Calculated properties

When Si on Ga's site next to Zn on Ga's site in zinc-blende GaAs in F-43m (charge 0) is calculated with r2SCAN meta-GGA (remark: such values missed their lab check, which had only other elements; one k-point can split like atoms by about 0.3 eV), the Ga 2p ΔBE (initial state, defective minus perfect crystal, 4-atom average at 3.5 Å from the defect center) is 0.02 eV, the mean Ga 2p BE shift vs. defect-free bulk in the initial-state approximation (2 atoms 5.3 Å from the defect centre, lower-valued of 2 groups at this distance) is -0.13 eV, the average initial-state Ga 2p core-level shift (CLS, binding-energy scale) from pristine bulk for 2 atoms in the shell 5.3 Å from the defect center, higher in value of the shell's 2 environments is 0.14 eV and the initial-state Ga 2p core-level binding energy shift relative to the pristine crystal for an atom 6.0 Å from the defect center is -0.11 eV.

We ran r2SCAN meta-GGA on In on Ga's site next to Mg on Ga's site in wurtzite GaN in P63mc (charge -1) (remark: such values missed their lab check, which had only other elements) and found that its Ga 2p ΔBE (initial state, defective minus perfect crystal, 4-atom average at 2.8 Å from the defect center) is -0.52 eV, its initial-state Ga 2p core-level binding energy shift relative to the pristine crystal for an atom 3.5 Å from the defect center is -0.47 eV, its initial-state Ga 2p core-level binding energy shift relative to the pristine crystal for an atom 3.9 Å from the defect center is -0.41 eV, its Ga 2p ΔBE (initial state, defective minus perfect crystal, 2-atom average at 4.2 Å from the defect center) is -0.47 eV and its Ga 2p ΔBE (initial state, defective minus perfect crystal, 2-atom average at 4.5 Å from the defect center) is -0.46 eV.

When Be on Ga's site next to Ge on Ga's site in beta-Ga2O3 in C2/m (charge 0, on the Ga site with 4 O at 1.84 to 1.87 Å) is calculated with r2SCAN meta-GGA (remark: such values missed their lab check, which had only other elements), the initial-state Ga 2p core-level binding energy shift relative to the pristine crystal for an atom 2.9 Å from the defect center is 0.05 eV, the initial-state Ga 2p core-level binding energy shift relative to the pristine crystal for an atom 3.5 Å from the defect center is -0.12 eV, the Ga 2p ΔBE (initial state, defective minus perfect crystal, 2-atom average at 4.1 Å from the defect center) is -0.09 eV, the initial-state Ga 2p core-level binding energy shift relative to the pristine crystal for an atom 4.4 Å from the defect center is -0.17 eV and the initial-state Ga 2p core-level binding energy shift relative to the pristine crystal for an atom 4.6 Å from the defect center is 0.26 eV.